Computed values

According to HSE06-D3//r²SCAN+rVV10, XeF2 adsorbed on chlorinated monoclinic HfO2(-111), with 2.3 terminal Cl and 6.9 bridging Cl per nm² (coverage 0.76 per nm², intact) (remark: not checked against measurements; at best metastable, as a reacted form is lower in r2SCAN+rVV10) has an energy of adsorption, negative when adsorption is favorable of -0.38 eV.
According to r²SCAN+rVV10, butanal adsorbed on bare θ-TaN(0001), ending in Ta (coverage 1.12 per nm², intact) (remark: this method missed its lab check; the surface is metastable, as it has a lower form) has an energy of adsorption, negative when adsorption is favorable of -3.56 eV.
At the RPBE-D3//r²SCAN+rVV10 level, adsorbed PF3 on alpha-cristobalite SiO2(101), 4.9 single SiOH/nm² (coverage 0.61 per nm², intact) (remark: the same calculation in r2SCAN+rVV10 missed its lab check) shows an energy of adsorption, negative when adsorption is favorable of -0.23 eV.
At the rev-vdW-DF2//r²SCAN+rVV10 level, B2H6 adsorbed on hydroxylated bixbyite Y2O3(111), with 3.1 bridging OH per nm² (coverage 0.52 per nm², intact) (remark: not checked against measurements; at best metastable, as a reacted form is lower in r2SCAN+rVV10) shows an energy of adsorption, negative when adsorption is favorable of -0.46 eV.
At the rev-vdW-DF2//r²SCAN+rVV10 level, AlCl3 adsorption on the pristine 2×1 diamond(100) surface with symmetric dimers (coverage 0.99 per nm², intact) (remark: the same calculation in r2SCAN+rVV10 missed its lab check; partly dissociated, with a bond stretched by over 18%; counts from the monomer, though the vapour can be largely dimers) shows an energy of adsorption, negative when adsorption is favorable of -2.14 eV.
According to rev-vdW-DF2, MoOF4 adsorbed on Mo(110) precovered with 8.0 O per nm² (1.12 nm² cell) (remark: this method missed its lab check on clean surfaces; the layer rearranges into a higher form than its reference, and a lower one may exist) has an E_ad (negative = bound) of -2.30 eV.
At the RPBE-D3//r²SCAN+rVV10 level, SF4 on a suspended single layer of MoS2 (coverage 0.72 per nm², intact) (remark: not checked against measurements) shows an energy of adsorption, negative when adsorption is favorable of -0.24 eV.
According to RPBE-D3//r²SCAN+rVV10, AlCl3 on an initially clean (10-10) surface of GaN (coverage 1.01 per nm², intact) (remark: not checked against measurements; counts from the monomer, though the vapour can be largely dimers; at best metastable, as a reacted form is lower in r2SCAN+rVV10) has an energy of adsorption, negative when adsorption is favorable of -3.06 eV.
At the rev-vdW-DF2 level, Al(C2H5)3 on Al/Ni-terminated NiAl(110) with 6.4 preadsorbed CO per nm² (0.94 nm² cell) (remark: this method missed its lab check on clean surfaces) shows an E_ad (negative = bound) of -0.77 eV.
At the ωB97M-V//r²SCAN+rVV10 level, MoCl5 adsorbed on hydroxylated monoclinic ZrO2(-111) with 4.5 × 10¹⁴ bridging OH per cm² (coverage 0.75 per nm², intact) (remark: not checked against measurements; a bond of the surface opens) shows an energy of adsorption, negative when adsorption is favorable of -3.57 eV.
At the RPBE-D3//r²SCAN+rVV10 level, MnCp2 adsorbed on hydroxylated α-Al2O3(0001), with 15.3 bridging OH per nm² (coverage 0.73 per nm², intact) (remark: not checked against measurements) shows an energy of adsorption, negative when adsorption is favorable of -0.75 eV.
At the r²SCAN+rVV10//rev-vdW-DF2 level, atomic Cl adsorbate on the Si termination of PtSi(011) (b < a < c) (remark: the same calculation in rev-vdW-DF2 missed its lab check) shows an E_ad (negative = bound) of -4.00 eV and a formation energy ΔE_f with respect to gaseous HCl and H2 of -1.73 eV.
At the rev-vdW-DF2 level, the enol form of acetylacetone adsorbed on the clean RuO2(110) surface (coverage 0.85 per nm², intact) (remark: the same calculation in r2SCAN+rVV10 missed its lab check; at best metastable, as a reacted form is lower in r2SCAN+rVV10) shows an energy of adsorption, negative when adsorption is favorable of -1.73 eV.
At the optB88-vdW//rev-vdW-DF2 level, cyclo[C(CH2CH3)CH2CH2CH2CH] adsorbed on Al/Ir-terminated IrAl(110) (remark: the same calculation in rev-vdW-DF2 missed its lab check) shows an E_ad (negative = bound) of -1.18 eV and a formation energy ΔE_f with respect to gaseous CH4 and H2 of 4.70 eV.
At the rev-vdW-DF2 level, Zr(NMe2)4 adsorbed on TiN(111), with a full layer of NH in the places of the next N (coverage 0.68 per nm², intact) (remark: not checked against measurements; an idealized termination) shows an energy of adsorption, negative when adsorption is favorable of -0.75 eV.
At the vdW-DF2 level, SiH3Cl on Ir(111) with one fcc-hollow O per four surface Ir atoms in a (2×2) arrangement (coverage 0.98 per nm², intact) (remark: not checked against measurements; at best metastable, as a reacted form is lower in r2SCAN+rVV10) shows an energy of adsorption, negative when adsorption is favorable of -0.40 eV.
According to rev-vdW-DF2//r²SCAN+rVV10, H adsorption on bare β-Si3N4(0001) (coverage 0.67 per nm²) (remark: not checked against measurements; the surface is metastable, as it has a lower form) has an energy of adsorption, negative when adsorption is favorable of -3.33 eV and a binding energy relative to ½ H2 (negative = more stable than ½ H2) of -0.90 eV.
According to r²SCAN+rVV10//rev-vdW-DF2, MeCpH adsorbed on Rh(111) (MeCpH: 1-methylcyclopentadiene) (remark: the same calculation in rev-vdW-DF2 missed its lab check; the slab's lower magnetic state isn't used) has an E_ad (negative = bound) of -2.77 eV and a formation energy ΔE_f with respect to gaseous CH4 and H2 of 4.54 eV.
According to rev-vdW-DF2, CO adsorbed on the silicon-terminated (021) face of the C49 polymorph of TiSi2 (a axis shortest, b axis longest) (remark: this method missed its lab check) has an E_ad (negative = bound) of -1.13 eV and a formation energy taking CH4(g), H2O(g) and H2(g) as reference states of 1.63 eV.
According to ωB97M-V//r²SCAN+rVV10, PH3 on the Si(100)-(2×1):Cl surface, one Cl on every dimer atom (coverage 0.85 per nm², intact) (remark: not checked against measurements) has an energy of adsorption, negative when adsorption is favorable of -0.16 eV.
According to rev-vdW-DF2, Si2Cl6 on (1×1)-H/Ru(0001), H at fcc sites (coverage 0.99 per nm², intact) (remark: not checked against measurements) has an energy of adsorption, negative when adsorption is favorable of -0.47 eV.
At the r²SCAN+rVV10//rev-vdW-DF2 level, SiH3OCH3 adsorbed on Si-terminated NbSi2(10-12) (remark: the same calculation in rev-vdW-DF2 missed its lab check; some starts fell apart, so it may be short-lived) shows an E_ad (negative = bound) of -1.27 eV and a ΔE_f [CH4(g)/H2O(g)/SiH4(g)/H2(g) reference] of -0.71 eV.
According to RPBE-D3//r²SCAN+rVV10, Si(nPr)Cl3 adsorbed on 4H-SiC(0001), with one OH on each top Si atom (coverage 1.02 per nm², intact) (remark: not checked against measurements; an idealized termination) has an energy of adsorption, negative when adsorption is favorable of -0.51 eV.
At the r²SCAN+rVV10 level, SiPh(OMe)3 adsorbed on amorphous Si2N2O with 1.7 NH2, 3.4 OH and 3.4 NH per nm² (coverage 0.85 per nm², intact) (remark: not checked against measurements; one small patch, and a learned potential made the glass; the surface is metastable, as it has a lower form) shows an energy of adsorption, negative when adsorption is favorable of -1.03 eV.